Simulation summary

Q: What does r²SCAN-L give for a hexagonal BaGeAs(11-20) slab in P-6m2 (thickness t = 18.3 Å) (remark: doubtful: it includes the strain energy of another functional's geometry)?
A: The E_surf is 0.1 J m⁻².

Task: estimate the PBEsol result for the (110) surface of KAg3Te2 in C2/m (8.6 Å film).
Answer: E_surf 0.3 J m⁻²

Q: What does PET-MAD-S 1.6 (machine-learned potential) give for an orthorhombic Rb2NiAs2(100) slab in Cmcm (thickness t = 6.8 Å)?
A: The E_surf is 0.3 J m⁻².

Task: estimate the r²SCAN+rVV10 result for a rhombohedral V3Cr4(11-20) slab in R3m (thickness t = 6.1 Å) (remark: doubtful: it includes the strain energy of another functional's geometry).
Answer: E_surf 3.6 J m⁻²

Task: estimate the r2SCAN result for a trigonal SrMg2H6(11-20) slab in P-31m (thickness t = 10.2 Å) (remark: doubtful: the cells may differ in a second way, such as a distortion that only some of them made, so their differences needn't come from the stated change).
Answer: E_surf 0.5 J m⁻²

Q: What does PBEsol give for a tetragonal Mg2HgZnSe4(100) slab in I-42m (thickness t = 8.9 Å)?
A: The E_surf is 0.8 J m⁻².

Task: estimate the r²SCAN+SOC result for the (001) surface of La2IrRhB2N2 in P-4m2 (7.5 Å film) (remark: doubtful: it includes the strain energy of another functional's geometry).
Answer: E_surf 1.0 J m⁻²

Task: estimate the r2SCAN result for the (010) surface of MoPt2SiGe2 in Pmc21 (9.3 Å film).
Answer: E_surf 2.5 J m⁻²